Formula, System, Method, Remark, Result
freestanding (100)-oriented tetragonal HfO2 (P42/nmc) thin film with a thickness of 8 cation layers, "indexing cell 3.6 Å × 3.6 Å × 5.2 Å, O-to-NH substitution density of 3 per 37 Å² per side", HSE06 on r2SCAN+rVV10 geometries, "not checked against measurements; it may have no barrier to the lower form; rough, as the bare film leaves this phase; only metastable", "ΔE per O → NH substitution vs. the bare slab (NH3 in, H2O out, negative if favorable) 1.105 eV"
"free-standing ZrO2 slab (parent phase: polar orthorhombic Pca21, orientation: (001), cation layers: 6)", "P ∥ c, F⁻(ads) on the P+ face and substitutional F_O on the P− face, 1 of each per 27 Å² cell", r2SCAN on r2SCAN+rVV10 geometries, "not checked against measurements; rough, as the bare film leaves this phase", "ΔE per added surface charge pair vs. the bare slab (HF consumed, H2O released, ΔE < 0 is favorable) -1.995 eV"
"free-standing Hf0.5Zr0.5O2 slab (parent phase: polar orthorhombic Pca21, orientation: (101), cation layers: 8)", "polar axis c, Hf and Zr in alternate planes, at -1.5% biaxial strain, with 1 × (OH⁻ added on the positive face and H⁺ added on the negative face) per 36 Å² cell", one-shot HSE06 on r2SCAN+rVV10 orbitals and geometries, "not checked against measurements; rough, as the bare film leaves this phase", "total-energy change per pair of compensating surface charges, relative to the bare film, with H2O consumed (negative if favored) -2.829 eV"
a free-standing (0001) film of 2 cation layers cut from wurtzite (P63mc) GaN, "2×2 cell, with 3 × (OH⁻ added on the positive face and H⁺ added on the negative face) per 35 Å² cell", HSE06 on r2SCAN+rVV10 geometries, "not checked against measurements; rough, as the bare film leaves this phase", "total-energy change per pair of compensating surface charges, relative to the bare film, with H2O consumed (negative if favored) -1.481 eV"
free-standing (0001) film of 4 cation layers cut from hexagonal (P-3m1) La2O3, "planes indexed in a 3.9 × 3.9 × 6.1 Å lattice, (2×2) surface mesh, loading of 7 H2O/53 Å² on each face", PBEsol on r2SCAN+rVV10 geometries, "the same calculation in r2SCAN+rVV10 missed its lab check; the film left that phase as it relaxed, and what it became depends on the search; the phase may yet survive in DFT", "mean H2O uptake energy per molecule, relative to the adsorbate-free film (negative if downhill) -1.061 eV"